{"compound": "single Ir atom adsorbed on Co(0001) at a biaxial strain of −3%", "method": "RPBE", "distance to the nearest Co atom (at the easiest hop's saddle) [Å]": 2.32, "height above the clean surface's outermost atom (at the easiest hop's saddle) [Å]": 1.88, "Bader charge (at the easiest hop's saddle) [e]": -0.43, "magnitude of its Hirshfeld spin moment (at the easiest hop's saddle) [μB]": 1.44}
{"compound": "a single Mo adatom on one layer of pseudomorphic Co on Cu(100)", "method": "DFT (PBEsol)", "remark": "the adatom is metastable, as it's lower once it enters or rearranges the surface; the added element's arrangement is assumed", "distance to the nearest Co atom (at its lowest site) [Å]": 2.25, "height above the clean surface's outermost atom (at its lowest site) [Å]": 1.18, "Bader charge (at its lowest site) [e]": 0.41, "magnitude of its Hirshfeld spin moment (at its lowest site) [μB]": 0.61}